Q: What does PBEsol give for the V_Zn× defect (site 1 of 2) in ordered Mg₀.₄Cd₀.₂Zn₀.₄O (R3m, no. 160) (30-atom host supercell)?
A: The average nearest-neighbor outward relaxation at the defect site is 0.272 angstrom and the max. displacement of host atoms is 0.376 angstrom.

Task: estimate the rev-vdW-DF2 result for a neutral Bi-on-Te antisite (next to 3 Bi) in SnBiSbTe4 (R3m) (28-atom cell).
Answer: average nearest-neighbor outward relaxation at the defect site -0.107 angstrom and max. displacement of host atoms 0.122 angstrom

Q: What does PBE give for a neutral Ta-on-Nb antisite (site 2 of 2) in TaNb2BiO10 (Amm2) (28-atom cell)?
A: The average nearest-neighbor outward relaxation at the defect site is 0.000 angstrom and the max. displacement of host atoms is 0.015 angstrom.

Q: What does PBE give for the V_N× defect in ordered In₀.₅Ga₀.₂₅Al₀.₂₅N (I-4, no. 82) (32-atom host supercell)?
A: The average nearest-neighbor outward relaxation at the defect site is 0.018 angstrom and the max. displacement of host atoms is 0.240 angstrom.

Task: estimate the PBEsol result for the Ta_Ga× defect in langasite-type Sr₃Ga₃Si₂TaO₁₄ (46-atom host supercell).
Answer: average nearest-neighbor outward relaxation at the defect site 0.061 angstrom and max. displacement of host atoms 0.402 angstrom

Task: estimate the PBEsol result for the In_P× defect (site 6 of 8) in ordered In₀.₃₇₅Al₀.₆₂₅P (Cm, no. 8) (32-atom host supercell).
Answer: average nearest-neighbor outward relaxation at the defect site 0.200 angstrom and max. displacement of host atoms 0.315 angstrom

Task: estimate the LDA result for the Co_Si× defect in CoFeMnSi (F-43m, no. 216) (32-atom host supercell).
Answer: average nearest-neighbor outward relaxation at the defect site 0.037 angstrom and max. displacement of host atoms 0.052 angstrom

Q: What does PBEsol give for the V_Co× defect in CoCO₃ (R-3c, no. 167) (30-atom host supercell) (remark: not the ground state)?
A: The average nearest-neighbor outward relaxation at the defect site is 0.175 angstrom and the max. displacement of host atoms is 0.268 angstrom.

Task: estimate the r²SCAN result for the V_N× defect (site 1 of 3) in TiZrHfN₃ (Imm2, no. 44) (30-atom host supercell).
Answer: average nearest-neighbor outward relaxation at the defect site 0.053 angstrom and max. displacement of host atoms 0.116 angstrom

Q: What does PBE give for the V_Lu× defect (7-fold site) in AlLuO₃ (Cm, no. 8) (30-atom host supercell)?
A: The average nearest-neighbor outward relaxation at the defect site is 0.214 angstrom and the max. displacement of host atoms is 0.294 angstrom.

Task: estimate the PBEsol result for the V_Ta× defect in SnTaS₂ (P6₃/mmc, no. 194) (32-atom host supercell).
Answer: average nearest-neighbor outward relaxation at the defect site -0.025 angstrom and max. displacement of host atoms 0.116 angstrom

Q: What does PBE give for the V_Si× defect (site 8 of 8) in GeSi₂ (Cm, no. 8) (36-atom host supercell)?
A: The average nearest-neighbor outward relaxation at the defect site is -0.086 angstrom and the max. displacement of host atoms is 0.587 angstrom.